Computed values

HSE06 predicts that an aluminum-for-hafnium substitution paired with a fluorine-for-oxygen substitution (Al_Hf–F_O) in HfO2 (hafnium dioxide) (space group No. 29) (charge -1, spin 1/2, on the O site with 3 Hf at a mean 2.10 Å, about C1 symmetry, nucleus: Hf with 7 O at 2.04 to 2.27 Å, 5.94 Å from the atom with the most spin) (remark: hardly checked against measurements for such a metal; this charge is never the stable one; the electron may be partly the host's own; the orbital term is left out, and may be large; the isotropic part lacks core polarization) has a ¹⁷⁷Hf isotropic hyperfine parameter a_iso of 13.8 MHz and a dipolar ¹⁷⁷Hf hyperfine coupling constant T (A∥ = a_iso + 2T) of 0.38 MHz.